Simulation summary

RPBE//r2SCAN+rVV10 gives the reaction Hthd → thd* + H* (by O-H scission; Hthd = 2,2,6,6-tetramethyl-3,5-heptanedione (enol)) on clean Mo(110) (1.54 nm² surface unit cell) (remark: r2SCAN+rVV10 missed its lab check on barriers) an energy barrier with respect to the adsorbed state of 0.58 eV and a ΔE‡ relative to the separated reactants of 0.67 eV.
DFT-r2SCAN gives an O atom (bonded to 3 In; 3.81 Å from the defect) at an O vacancy holding two H (charge 0; as two H on metals; the missing O was bonded to 3 In and 1 Zn; nearest metals In at 1.9 Å, In at 2.5 Å, In at 2.5 Å, Zn at 2.6 Å and In at 3.6 Å) in amorphous phase of In-Ga-Zn-O with 5:1:3 cation stoichiometry (remark: such values missed their lab check; a learned potential made the glass) a ¹⁷O quadrupole coupling C_Q (eQV_zz/h) of 4.43 MHz and an asymmetry parameter η of the electric field gradient tensor of 0.73.
HSE06 (partly with r2SCAN force constants) + T-matrix and Boltzmann transport predicts that Sb$_\text{Al}$ in cubic aluminium arsenide (neutral, defect concentration 1 × 10²⁰ cm⁻³) (remark: the same calculation in r2SCAN missed its lab check; from a small supercell, whose images affect the defect strongly; the force constants are rough) has a phonon thermal conductivity at 300 K with the defect's mass mismatch but unchanged force constants of 41.1 W/m-K and a lattice thermal conductivity κ$_{L}$ at 300 K including only the force-constant perturbation of the defect of 26.0 W/m-K.
rev-vdW-DF2 gives CN on CH/Ir(111) at a precoverage of 7.8 CH/nm² (1.03 nm² surface supercell) a closest C(ads)–Ir(surf) contact of 1.97 angstrom and a r(C–N) within the adsorbate of 1.17 angstrom.
ωB97M(2)//PBE0-D3(BJ) predicts that the gas-phase reaction MoCl5(NCO) → MoCl5 + NCO (remark: not checked against measurements) has a bond dissociation enthalpy, ΔH_298 of 169.5 kJ/mol.
DFT-PBEsol predicts that Ni randomly substituted for Si in dinickel silicide in Pnma (19% of Si sites, equivalent to 6.2 per 100 total lattice sites) has a minimum Si–Si nearest-neighbor distance of 2.79 angstrom, a minimum Si–Ni nearest-neighbor distance of 2.24 angstrom and a minimum Ni–Ni nearest-neighbor distance of 2.33 angstrom.
transition-state theory on r2SCAN+rVV10 predicts that the reaction N-H* + Hf(OiPr)4 → N-Hf(OiPr)3* + iPrOH (Hf(OiPr)4 = tetraisopropoxohafnium) at a full inhibitor layer of acetic acid (bound by AcOH + NH2* → C2H3O2* + NH3; 4.3 per nm²) on a-Si$_{3}$N$_{4}$ surface bearing 4.3 NH$_{2}$ groups and 4.3 NH groups per nm² (1.16 nm² slab cell, gas phase at 10 Pa) (remark: not checked against measurements; its edge-sharing tetrahedra may be unusually reactive; one patch of a glass that a learned potential made; the slab has a lower form; with estimated vibrations) has a log10 of the backward rate constant (s⁻¹) at 250 °C of 8.7 and a log10 of the reaction probability per surface collision at 250 °C of -15.5.
RPBE + defect scattering theory predicts that In$_\text{Ta}$ in tantalum metal in Im-3m has a residual resistivity per atomic percent in the dilute limit of 6.28 μΩ cm per at.%.